Simulation summary

hexagonal pentatitanium trisilicide in P6_3/mcm, carbon hopping between interstitial positions by r²SCAN+rVV10 on rescaled r²SCAN geometries (remark: not checked against measurements; a lower path may have been missed) → migration barrier for diffusion along [001] (without zero-point energy) 3.57 eV, migration barrier for diffusion along [001] (with zero-point energy from r2SCAN) 3.54 eV